| crystal | system | theory | remark | result |
|---|---|---|---|---|
| hydroxylated anatase TiO$_2$(001) (4.7 terminal OH per nm²) with adsorbed Br$_2$ | molecular adsorption, coverage 0.78 nm⁻² | HSE06-D3//r²SCAN+rVV10 | not checked against measurements; the real surface's reconstruction is left out | adsorption energy, defined as E(adsorbate/surface) − E(surface) − E(free adsorbate) -0.43 eV |
| PH$_3$ on clean W(110) | molecular adsorption, coverage 0.88 nm⁻² | r²SCAN+rVV10 | this method missed its lab check; at best metastable, as a reacted form is lower in r2SCAN+rVV10 | adsorption energy, defined as E(adsorbate/surface) − E(surface) − E(free adsorbate) -1.57 eV |
| TiCl$_4$ on the GaN(0001) surface with three Cl atoms per four top-layer Ga | molecular adsorption, coverage 0.95 nm⁻² | r²SCAN+rVV10 | not checked against measurements; the slab has an unscreened polarization field | adsorption energy, defined as E(adsorbate/surface) − E(surface) − E(free adsorbate) -0.37 eV |
| adsorbed SiH$_2$I$_2$ on clean TiN(100) | molecular adsorption, coverage 0.86 nm⁻² | rev-vdW-DF2 | the same calculation in r2SCAN+rVV10 missed its lab check; partly dissociated, with a bond stretched by over 18% | adsorption energy, defined as E(adsorbate/surface) − E(surface) − E(free adsorbate) -2.18 eV |
| CuCl* on Cu(111) | - | r²SCAN+rVV10//rev-vdW-DF2 | the same calculation in rev-vdW-DF2 missed its lab check | energy of adsorption (negative = exothermic) -2.93 eV; formation energy w.r.t. Cu(s) + HCl(g) + H$_2$(g) -0.47 eV |
| MoO$_2$Cl$_2$ on dimer-reconstructed diamond(100) (2×1) with a single H on each dimer atom | molecular adsorption, coverage 0.99 nm⁻² | rev-vdW-DF2//r²SCAN+rVV10 | not checked against measurements | adsorption energy, defined as E(adsorbate/surface) − E(surface) − E(free adsorbate) -0.31 eV |
| SiMe3(OEt) adsorbed on bare monoclinic WO3(001) | coverage 0.92 per nm², intact | ωB97M-V//r²SCAN+rVV10 | not checked against measurements; at best metastable, as a reacted form is lower in r2SCAN+rVV10 | adsorption energy, defined as E(adsorbate/surface) − E(surface) − E(free adsorbate) -0.84 eV |
| RuOF$_2$* on Ru(0001) | - | rev-vdW-DF2 | this method missed its lab check; some starts fell apart, so it may be short-lived | energy of adsorption (negative = exothermic) -4.22 eV; energy of formation from Ru(s), HF(g), H$_2$O(g) and H$_2$(g) 0.21 eV |